{"formula": "MnZr2Se4", "sg": "C2/m", "case": "(201) surface", "xc": "r²SCAN", "surface energy σ [J/m^2]": 0.5}
{"formula": "TlHfSe2", "sg": "P-3m1", "xc": "r²SCAN+rVV10", "current spin polarization (I_maj − I_min)/(I_maj + I_min) [%]": 0.00, "root mean square Fermi velocity [10⁵ m/s]": 5.67, "minimum plasma frequency over all directions [eV]": 2.73, "resistivity–mean free path product [10⁻¹⁶ Ω m²]": 20.9, "resistivity–mean free path product along the most favorable axis [10⁻¹⁶ Ω m²]": 17.4, "(ρλ)_max (worst axis) [10⁻¹⁶ Ω m²]": 35.0}
{"formula": "cubic perovskite AgNbO3", "xc": "r²SCAN", "density [g cm⁻³]": 6.64, "energy relative to the most stable decomposition products [meV atom⁻¹]": 45, "energy of cohesion [eV/atom]": 5.60, "measured": "AgNbO3 (perovskite type): density 6.782 g/cm³ (X-ray cell volume)"}
{"formula": "AgGaSnSe4", "sg": "I-4", "case": "start: r²SCAN", "xc": "GW (G0W0@r²SCAN)", "theoretical band-gap energy [eV]": 2.0, "measured": "AgGaSnSe4 (tetragonal): band gap 1.7 eV"}
{"formula": "Na3MoO4", "sg": "Pmn21", "xc": "r²SCAN+U", "density [g cm⁻³]": 3.07, "energy relative to the most stable decomposition products [meV atom⁻¹]": 60}
{"formula": "LaMoO4", "sg": "P2_1/c", "xc": "r²SCAN+rVV10", "ΔHf [eV/atom]": -2.9}
{"formula": "ZnPt3O6(021)", "sg": "Cmmm", "xc": "r²SCAN", "valence band maximum below the vacuum level [eV]": 6.1}
{"formula": "LiSc3S4", "sg": "Cmmm", "xc": "r²SCAN", "density [g cm⁻³]": 3.18, "energy relative to the most stable decomposition products [meV atom⁻¹]": -2, "DOS at the Fermi level [per eV per atom]": 0.36}
{"formula": "orthorhombic Al2Mo3O12", "xc": "HSE", "theoretical band-gap energy [eV]": 5.3}
{"formula": "Cu2BeSnS4", "sg": "I-4", "xc": "r²SCAN", "B0 [GPa]": 82}
{"formula": "LiInGe2O6", "sg": "C2/c", "xc": "r²SCAN+rVV10", "volume per atom [Å³ per atom]": 12}
{"formula": "ScHf3Zr2(30-31)", "sg": "P-62m", "xc": "r²SCAN", "E_vac − EF [eV]": 3.3}
{"formula": "Mn5Ge3", "sg": "P6_3/mcm", "xc": "r²SCAN+rVV10", "B0 [GPa]": 116}
{"formula": "ordered InAs0.25P0.75", "sg": "Amm2", "xc": "HSE", "theoretical direct band gap [eV]": 1.10}
{"formula": "AgCuHgSiSe4(110)", "sg": "I-4", "xc": "r²SCAN", "surface energy σ [J/m^2]": 0.4}
{"formula": "Li3V5O10", "sg": "P-1", "xc": "r²SCAN+U", "B0 [GPa]": 97}